When shandite-type Ni3In2S2 is calculated with GGA-PBEsol, the 300 K nanowire resistivity for a square cross section 8 nm on a side is 46.1 μΩ-cm. When Ta2N (space group P-31m) is calculated with phonons alone in r²SCAN, at 300 K, the electronic mean free path ℓ at T = 300 K calculated with r²SCAN is 6.1 nm. We ran HSE06 hybrid DFT on TlCdBO3 (space group #198) and found that its net magnetic moment μ is 0.00 μ_B/atom. When Sr2GeO4 (strontium orthogermanate) (space group #70) is calculated with r2SCAN meta-GGA, the density ρ is 4.62 g/cm³, the formation energy with respect to competing phases is 22 meV per atom and the cohesive energy per atom is 5.41 eV/atom. We ran GGA-PBEsol on the Sr-Ca-Mg-Pd compound SrCa6MgPd2 (space group #225) and found that its cell volume per atom is 35.1 Å^3/atom. When TlBiSe2 (space group R-3m) is calculated with r²SCAN, of the electrons alone, the RI is 3.960 and the refractive index anisotropy (Δn) is 0.143. When CaY5P4 (calcium yttrium phosphide) (space group #164) is calculated with r2SCAN meta-GGA, the cell volume per atom is 26.7 Å^3/atom. When Cs2TiAs2 (cesium titanium arsenide) (space group #72) is calculated with r²SCAN+rVV10, the density ρ is 4.20 g/cm³, the formation energy with respect to competing phases is -67 meV per atom and the cohesive energy per atom is 3.35 eV/atom.